DFT results

| Formula | Space group | System | Method | Cleaving energy [J m⁻²] |
|---|---|---|---|---|
| Ge₂Sb₄Se₃Te₅ | Cm, #8 | 2D sheet, 2 monolayers | r²SCAN+rVV10 | 0.42 |